[r2SCAN+rVV10] GaSnO2 (#71): theoretical band gap = 0.86 eV
[DD-RSH-CAM] aluminum phosphate (#17): theoretical band gap = 8.77 eV; vs measured: AlPO4 (phase not stated): optical gap 8.1 eV
[DFT (r2SCAN)] PtIn4 (#229): theoretical band gap = 0.00 eV
[r2SCAN+U] LaV2Sb3O14 (R-3m), no spin: theoretical band gap = 3.04 eV
[DFT (r2SCAN)] Zn2MoSiN4 (#6): theoretical band gap = 0.53 eV
[r2SCAN+rVV10] Ga3Bi5 (P21/m): theoretical band gap = 0.00 eV
[hybrid DFT (HSE06)] Mg4(BH4)(BO3)2F (P2): theoretical band gap = 6.61 eV
[r2SCAN+rVV10] NiCoTe3 (#36): theoretical band gap = 0.00 eV
[DFT (r2SCAN)] antiperovskite Ce3AlN (#221): theoretical band gap = 0.00 eV
[HSE06+D3] La3MoS6 (Pnnm): theoretical band gap = 1.08 eV
[DFT (r2SCAN)] CuZr2O5 (#14): theoretical band gap = 1.22 eV
[r2SCAN+rVV10] Ge3TaSb23Se43 (#143), no spin: theoretical band gap = 0.90 eV
[DD-RSH-CAM with spin-orbit coupling] strontium carbonate (#190): theoretical band gap = 8.83 eV
[hybrid DFT (HSE06)] titanium dioxide (#137): theoretical band gap = 4.73 eV; vs measured: TiO2 (TiO2(B)): band gap 3.0 eV (n-type)
[hybrid DFT (HSE06)] Cu3NiO6 (#146): theoretical band gap = 1.01 eV
[r2SCAN+U] PbNi2SnO6 (#146): theoretical band gap = 0.86 eV
[DFT (r2SCAN)] Cu2IrO5 (#164): theoretical band gap = 0.00 eV
[hybrid DFT (HSE06)] Sn2NI (#15): theoretical band gap = 0.90 eV
[hybrid DFT (HSE06)] PtMoO5 (#14): theoretical band gap = 2.14 eV
[DFT (r2SCAN)] NaWSi2 (#63): theoretical band gap = 0.00 eV
[DFT (r2SCAN)] Pt2O3 (R-3m): theoretical band gap = 0.00 eV
[hybrid DFT (HSE06)] delafossite LaCuO2: theoretical band gap = 3.87 eV
[hybrid DFT (HSE06)] Bi2MgSnO8 (#44): theoretical band gap = 0.91 eV
[hybrid DFT (HSE06)] Cs4Pb2CoMnF12 (C2): theoretical band gap = 4.64 eV